First-principles data

* LuRu2Si2 [I4/mmm, #139], r2SCAN lattice parameters and atomic positions: HSE06 + Boltzmann transport with a constant mean free path (remark: the same calculation in r2SCAN missed its lab check) ordinary R_H at 295 K (H ∥ a, low-field limit, negative if electron-like) 2.01 ×10⁻¹⁰ m³/C, ordinary Hall coefficient R_0 in the low-field limit (T = 295 K, H ∥ c, negative for electrons) 0.404 ×10⁻¹⁰ m³/C, ordinary R_H at 295 K (low-field limit, directional average, negative if electron-like) 1.48 ×10⁻¹⁰ m³/C
* SiH4 on GaN(0001) with 0.75 Cl per top Ga atom, molecular adsorption, coverage 0.95 nm⁻²: r²SCAN+rVV10 (remark: the slab has an unscreened polarization field) adsorbate charge state from Bader charge analysis (net charge, electron gain negative) 0.01 e, ΔE_vac on adsorption 0.00 eV